First-principles data

With r²SCAN+rVV10//rev-vdW-DF2, we obtain for atomic O adsorbed on Ir(111) precovered with 3.1 acac per nm² (1.61 nm² cell, acac: acetylacetonate) (remark: the same calculation in rev-vdW-DF2 missed its lab check on clean surfaces; the layer rearranges into a lower form than its reference; the search may have missed a lower arrangement of the layer) an E_form using H2O gas and H2 gas as references of 0.53 eV.
With vdW-DF2, we obtain for Hf(MeCp)2Me(OMe) adsorbed on Ru(0001), with a quarter layer of O in hcp hollows (2×2) (coverage 0.57 per nm², reacted: split into HfC13H17O (on O) and CH3 (on Ru), 1 Hf-C bond opened) (remark: not checked against measurements; other products may be lower) an energy of reactive adsorption from the gas phase, negative for exothermic adsorption of -1.88 eV.
With r²SCAN+rVV10, we obtain for an unsupported (100) nanosheet comprising 8 cationic layers of t-HfO2 (P42/nmc) (reference cell for hkl: 3.6 × 3.6 × 5.2 Å, adsorbate loading per face: 1 HCl per 37 Å²) (remark: not checked against measurements) an effective coordination number (ECoN) of cation layer 1, counted from the surface (average of the two surfaces) of 5.9, an effective coordination number (ECoN) of cation layer 2, counted from the surface (average of the two surfaces) of 7.0, an effective coordination number (ECoN) of cation layer 3, counted from the surface (average of the two surfaces) of 6.5 and an effective coordination number (ECoN) of cation layer 4, counted from the surface (average of the two surfaces) of 6.7.
With r²SCAN ΔSCF on r²SCAN+rVV10 geometries, we obtain for a Cl atom (bonded to Mo) of intact adsorbed MoO2Cl2 on bare CoSi2(111) slab whose topmost trilayer is Si–Co–Si (coverage = 0.91/nm2) (remark: not checked against measurements; partly dissociated, with a bond stretched by over 18%) a Cl 2p3/2 BE shift (after adding the work function of the surface without adsorbates, reference: Cl attached to Mo in MoO2Cl2 vapor) of -4.07 eV, a Cl 2p3/2 XPS shift due to initial-state effects, relative to Mo-bound Cl in MoO2Cl2 vapor, after adding the work function of the surface without adsorbate of -1.67 eV and a final-state component ΔE_final of the Cl 2p3/2 shift from Cl bonded to Mo in MoO2Cl2 gas, after addition of the work function of the surface without adsorbate of -2.40 eV.
Calculations on SiBr4 adsorbed on bare NiAl(110) (coverage 1.08 per nm², intact) with rev-vdW-DF2 (remark: the same calculation in r2SCAN+rVV10 missed its lab check; at best metastable, as a reacted form is lower in r2SCAN+rVV10) yield an E_ads (negative for stable adsorption) of -0.44 eV.
With r²SCAN+rVV10, we obtain for the reaction F* + H* → HF(g) (recombinative desorption) at neighbouring atoms of two dimers in one row (Si-F and Si-H) on Si(001)-(2×1), bare except at the reaction site (2.36 nm² slab cell) a TS distance between the F and H atoms that become bonded of 1.07 Å, a transition-state interatomic distance of the Si–H bond broken in the reaction of 2.08 Å, a transition-state interatomic distance of the Si–F bond broken in the reaction of 1.96 Å and a νi(TS), lower bound of 280 cm-1.
Calculations on InGaZnO4 (R3m) with Ti on 6.25% of the Ga sites (7.7×10²⁰ cm⁻³) (crystal with Ga and Zn in separate layers, periodic array of neutral dopants, at the undoped r2SCAN lattice, no spin-orbit coupling) with LAK on r²SCAN geometries (remark: not checked against measurements) yield a Fermi level position with respect to the conduction band edge (EF − Ec) of 0.937 eV.
Calculations on gaseous GaH3(NHMe2) (name: (dimethylamine)trihydridogallium) with B2GP-PLYP-D3(BJ)//ωB97X-D3(BJ) (remark: not checked against measurements) yield a vertical IE of 9.76 eV and an adiabatic ionisation energy (cation relaxes to weakly associated fragments) of 8.12 eV.
Calculations on the reaction OH* + aniline → NHPh* + H2O on hydroxylated (0001) surface of wurtzite ZnO with 5.6 bridging OH groups per nm² (lateral cell area 1.08 nm², under 10 Pa of gas) with transition-state theory on HSE06-D3(BJ)//r²SCAN+rVV10 (remark: r2SCAN+rVV10 missed its lab check on sticking probabilities; includes a rearrangement of the surface; no saddle was found; the polar slab has an unscreened field) yield a log10 of the site-normalised net rate (s⁻¹) at 150 °C, parallel reactions not considered of 2.6, a log10 of the site-normalised net rate (s⁻¹) at 250 °C, parallel reactions not considered of 4.3, a log10 of the site-normalised net rate (s⁻¹) at 350 °C, parallel reactions not considered of 4.3 and a log10 of the site-normalised net rate (s⁻¹) at 450 °C, parallel reactions not considered of 4.3.
With r2SCAN, we obtain for N on O's site in MgO (Fm-3m) (charge -1) a N self-force constant (same in all directions) of 19.6 eV/Å².
Calculations on the reaction [C6H6N]* + Ru(tmm)(CO)3 → [C6H6N]Ru(tmm)(CO)2* + CO (Ru(tmm)(CO)3 = tricarbonyl(trimethylenemethane)ruthenium) at a full inhibitor layer of aniline (bound by aniline + OH* → C6H6N* + H2O; 2.7 per nm²) on amorphous TiO2 with 4.1×10¹⁴ OH/cm² (lateral cell area: 1.46 nm²) with HSE06-D3(BJ)//r²SCAN+rVV10 (remark: not checked against measurements; one patch of a glass that a learned potential made; the separated products may be too high) yield an overall reaction energy, separated reactants to separated products of 0.20 eV.
Calculations on the reaction Mg(C5H5)2(g) + H* → MgC5H5* + C5H6(g) (exchange with a surface group; the molecule's C atom bonds to the surface group's H atom, and the rest of the molecule stays on the surface) at a surface N atom on H-covered Al0.25Ga0.75N(000-1) (H on three top atoms in four, 1.04 nm² cell) with HSE06-D3(BJ)//r²SCAN+rVV10 (remark: not checked against measurements; crowded by its periodic images; includes a rearrangement after desorption; one random arrangement of the alloy) yield a maximum uphill energy along the full pathway through desorption, from any state to any later one of 1.53 eV.